With r2SCAN+rVV10, we obtain for 4-layer WSe2 with AbA BaB AbA BaB stacking (sites lettered from the bottom, anions in capitals) (remark: not checked against measurements) a layer-projected weight of the conduction band minimum (CBM) on layer 1 from the bottom of 14 %, a layer-projected weight of the conduction band minimum (CBM) on layer 2 from the bottom of 36 %, a layer-projected weight of the conduction band minimum (CBM) on layer 3 from the bottom of 36 % and a layer-projected weight of the conduction band minimum (CBM) on layer 4 from the bottom of 14 %.

Calculations on MoS2 (4 ML, layer sequence AbA BcB CbC BaB) (sites lettered from the bottom, anions in capitals) with HSE06 on r2SCAN+rVV10 geometries (remark: not checked against measurements) yield a layer-projected weight of the conduction band minimum (CBM) on layer 1 from the bottom of 100 %, a layer-projected weight of the conduction band minimum (CBM) on layer 2 from the bottom of 0.00 %, a layer-projected weight of the conduction band minimum (CBM) on layer 3 from the bottom of 0.00 % and a layer-projected weight of the conduction band minimum (CBM) on layer 4 from the bottom of 0.00 %.

Calculations on a 4-layer stack of BN in Ab Ba Ab Ba stacking (sites lettered from the bottom, anions in capitals) with rev-vdW-DF2 with spin-orbit coupling (remark: not checked against measurements) yield a layer-projected weight of the conduction band minimum (CBM) on layer 1 from the bottom of 12 %, a layer-projected weight of the conduction band minimum (CBM) on layer 2 from the bottom of 38 %, a layer-projected weight of the conduction band minimum (CBM) on layer 3 from the bottom of 38 % and a layer-projected weight of the conduction band minimum (CBM) on layer 4 from the bottom of 12 %.

With rev-vdW-DF2 with spin-orbit coupling, we obtain for a 4-layer MoSe2 slab with the stacking sequence AbA BcB CbC BcB (sites lettered from the bottom, anions in capitals) (remark: not checked against measurements) a layer-projected weight of the conduction band minimum (CBM) on layer 1 from the bottom of 18 %, a layer-projected weight of the conduction band minimum (CBM) on layer 2 from the bottom of 35 %, a layer-projected weight of the conduction band minimum (CBM) on layer 3 from the bottom of 33 % and a layer-projected weight of the conduction band minimum (CBM) on layer 4 from the bottom of 14 %.

Calculations on a 4-layer stack of H-MoTe2 in AbA BcB CbC AcA stacking (sites lettered from the bottom, anions in capitals) with r2SCAN+rVV10 (remark: not checked against measurements) yield a layer-projected weight of the conduction band minimum (CBM) on layer 1 from the bottom of 16 %, a layer-projected weight of the conduction band minimum (CBM) on layer 2 from the bottom of 34 %, a layer-projected weight of the conduction band minimum (CBM) on layer 3 from the bottom of 34 % and a layer-projected weight of the conduction band minimum (CBM) on layer 4 from the bottom of 16 %.